Formula, Space group, Case, Functional, Result
NbCo2Sn, Pmma, "neutral Sn vacancy (14-fold site), 32-atom cell", DFT-LDA, electronic density of states near the Fermi level (within about 0.4 eV) 0.930 states/eV per atom; spin polarization ratio near the Fermi energy -8.26 %; net spin magnetization integrated over the cell 5.367 Bohr magnetons; largest single-site spin moment (m_max) 0.691 Bohr magnetons
BiRu4Y3, C2/m, -, DFT (PBEsol), electronic density of states near the Fermi level (within about 0.4 eV) 0.660 states/eV per atom